Q: What does r2SCAN meta-GGA give for silicon dioxide (space group P3121) (alpha-quartz form, [2-1-13] tensile test, cell otherwise relaxed) (remark: the indices depend on the axes' setting, which may be turned 180° about c from the usual one)?
A: The Si-O bond length (most elongated bond of this type) under a tensile strain of 6.9% is 1.625 Å, the Si-O bond length (most elongated bond of this type) under a tensile strain of 7.2% is 1.626 Å, the Si-O bond length (most elongated bond of this type) under a tensile strain of 7.5% is 1.628 Å, the Si-O bond length (most elongated bond of this type) under a tensile strain of 8.8% is 1.634 Å, the Si-O bond length (most elongated bond of this type) under a tensile strain of 10% is 1.641 Å and the Si-O bond length (most elongated bond of this type) under a tensile strain of 12.5% is 1.656 Å.